Calculated properties

crystal & space group & system & functional & mean atomic volume [Å³ per atom] \\
\hline
ZnHfN2 & P63mc & - & DFT-r2SCAN & 12 \\
C2 Mg1 O6 Tl2 & R-3m & - & r2SCAN+rVV10 & 13 \\
Cu3S2 & F-43m & no spin & DFT-r2SCAN & 16 \\
Cu1 Fe1 O5 V1 & P-1 & - & DFT-r2SCAN & 12 \\